{"formula": "intermetallic RuNiGaAl", "sg": "Pmmm", "case": "neutral Ni-on-Al antisite defect (Ni_{Al}), 32-atom cell", "xc": "r²SCAN", "average outward displacement of the defect's nearest neighbors [Å]": 0.000, "displacement d_max of the most displaced host atom [Å]": 0.047}
{"formula": "Ru2O5 (ruthenium oxide)", "sg": "C2/m", "case": "neutral O-site vacancy (V_{O}) (site 2 of 3), 28-atom cell", "xc": "r²SCAN", "average outward displacement of the defect's nearest neighbors [Å]": -0.065, "displacement d_max of the most displaced host atom [Å]": 0.122}
{"formula": "Ba2SrPd9", "sg": "C2/m", "case": "neutral Ba vacancy, 36-atom cell", "xc": "r²SCAN", "average outward displacement of the defect's nearest neighbors [Å]": -0.064, "displacement d_max of the most displaced host atom [Å]": 0.420}
{"formula": "CdCl4CuH8O4", "sg": "P-1", "case": "neutral H-site vacancy (V_{H}) (site 3 of 4), 36-atom cell", "xc": "PBEsol", "average outward displacement of the defect's nearest neighbors [Å]": 0.054, "displacement d_max of the most displaced host atom [Å]": 0.339}